With a collision-limit estimate on r²SCAN-D4//PBE0-D3(BJ), we obtain for the gas-phase reaction AgCl(PMe3) → AgCl + PMe3 (remark: not checked against measurements) a log₁₀ of the upper-bound high-pressure-limit rate coefficient in s⁻¹ at 200 °C of -4.2, a log₁₀ of the upper-bound high-pressure-limit rate coefficient in s⁻¹ at 300 °C of -0.3 and a log₁₀ of the upper-bound high-pressure-limit rate coefficient in s⁻¹ at 400 °C of 2.3.
With a collision-limit estimate on CCSD(T)//PBE0-D3(BJ), we obtain for the gas-phase reaction YCl3(OMe2) → YCl3 + Me2O (remark: not checked against measurements) a log₁₀ of the upper-bound high-pressure-limit rate coefficient in s⁻¹ at 200 °C of 1.6, a log₁₀ of the upper-bound high-pressure-limit rate coefficient in s⁻¹ at 300 °C of 4.3 and a log₁₀ of the upper-bound high-pressure-limit rate coefficient in s⁻¹ at 400 °C of 6.3.
Calculations on the gas-phase reaction Cu(hfac)(PF3) → Cu(hfac) + PF3 (hfac: hexafluoroacetylacetonato) with a collision-limit estimate on PBE0-D3(BJ) (remark: not checked against measurements) yield a log₁₀ of the upper-bound high-pressure-limit rate coefficient in s⁻¹ at 200 °C of 2.3, a log₁₀ of the upper-bound high-pressure-limit rate coefficient in s⁻¹ at 300 °C of 5.1 and a log₁₀ of the upper-bound high-pressure-limit rate coefficient in s⁻¹ at 400 °C of 7.1.
With a collision-limit estimate on PBE0-D3(BJ), we obtain for the gas-phase reaction [GaCl2(OMe)]2 → 2 GaCl2(OMe) (remark: not checked against measurements) a log₁₀ of the upper-bound high-pressure-limit rate coefficient in s⁻¹ at 200 °C of -3.4, a log₁₀ of the upper-bound high-pressure-limit rate coefficient in s⁻¹ at 300 °C of 0.7 and a log₁₀ of the upper-bound high-pressure-limit rate coefficient in s⁻¹ at 400 °C of 3.7.
Calculations on the gas-phase reaction Pd(iPrCp)2 → Pd(iPrCp) + iPrCp with a collision-limit estimate on r²SCAN-D4//PBE0-D3(BJ) (remark: not checked against measurements; a ground state's spin is unsure) yield a log₁₀ of the upper-bound high-pressure-limit rate coefficient in s⁻¹ at 200 °C of -7.8, a log₁₀ of the upper-bound high-pressure-limit rate coefficient in s⁻¹ at 300 °C of -2.8 and a log₁₀ of the upper-bound high-pressure-limit rate coefficient in s⁻¹ at 400 °C of 0.8.
Calculations on the gas-phase reaction ZnCl(NHMe) → ZnCl + NHMe with a collision-limit estimate on ωB97M-V//PBE0-D3(BJ) (remark: not checked against measurements) yield a log₁₀ of the upper-bound high-pressure-limit rate coefficient in s⁻¹ at 200 °C of -15.7, a log₁₀ of the upper-bound high-pressure-limit rate coefficient in s⁻¹ at 300 °C of -9.8 and a log₁₀ of the upper-bound high-pressure-limit rate coefficient in s⁻¹ at 400 °C of -5.7.
With a collision-limit estimate on ωB97M-V//PBE0-D3(BJ), we obtain for the gas-phase reaction NbF5(NCMe) → NbF5 + MeCN (NCMe: acetonitrile) (remark: not checked against measurements) a log₁₀ of the upper-bound high-pressure-limit rate coefficient in s⁻¹ at 200 °C of 8.7, a log₁₀ of the upper-bound high-pressure-limit rate coefficient in s⁻¹ at 300 °C of 10.2 and a log₁₀ of the upper-bound high-pressure-limit rate coefficient in s⁻¹ at 400 °C of 11.3.
With a collision-limit estimate on ωB97M-V//PBE0-D3(BJ), we obtain for the gas-phase reaction NbCl4Br → NbCl4 + Br (remark: not checked against measurements) a log₁₀ of the upper-bound high-pressure-limit rate coefficient in s⁻¹ at 200 °C of -4.1, a log₁₀ of the upper-bound high-pressure-limit rate coefficient in s⁻¹ at 300 °C of -0.4 and a log₁₀ of the upper-bound high-pressure-limit rate coefficient in s⁻¹ at 400 °C of 2.1.
With a collision-limit estimate on CCSD(T)//PBE0-D3(BJ), we obtain for the gas-phase reaction B(NMe2)2(OH) → B(NMe2)(OH) + NMe2 (remark: not checked against measurements) a log₁₀ of the upper-bound high-pressure-limit rate coefficient in s⁻¹ at 200 °C of -30.5, a log₁₀ of the upper-bound high-pressure-limit rate coefficient in s⁻¹ at 300 °C of -21.7 and a log₁₀ of the upper-bound high-pressure-limit rate coefficient in s⁻¹ at 400 °C of -15.5.
With a collision-limit estimate on r²SCAN-D4//PBE0-D3(BJ), we obtain for the gas-phase reaction TaF4(NiPr2) → TaF4 + NiPr2 (remark: not checked against measurements) a log₁₀ of the upper-bound high-pressure-limit rate coefficient in s⁻¹ at 200 °C of -17.7, a log₁₀ of the upper-bound high-pressure-limit rate coefficient in s⁻¹ at 300 °C of -11.1 and a log₁₀ of the upper-bound high-pressure-limit rate coefficient in s⁻¹ at 400 °C of -6.5.
Calculations on the gas-phase reaction ReCl(CO)5 → ReCl(CO)4 + CO with a collision-limit estimate on r²SCAN-D4//PBE0-D3(BJ) (remark: not checked against measurements) yield a log₁₀ of the upper-bound high-pressure-limit rate coefficient in s⁻¹ at 200 °C of 3.8, a log₁₀ of the upper-bound high-pressure-limit rate coefficient in s⁻¹ at 300 °C of 6.4 and a log₁₀ of the upper-bound high-pressure-limit rate coefficient in s⁻¹ at 400 °C of 8.1.
With a collision-limit estimate on PBE0-D3(BJ), we obtain for the gas-phase reaction ZrCpBr3 → ZrCpBr2 + Br (remark: not checked against measurements) a log₁₀ of the upper-bound high-pressure-limit rate coefficient in s⁻¹ at 200 °C of -24.7, a log₁₀ of the upper-bound high-pressure-limit rate coefficient in s⁻¹ at 300 °C of -17.3 and a log₁₀ of the upper-bound high-pressure-limit rate coefficient in s⁻¹ at 400 °C of -12.0.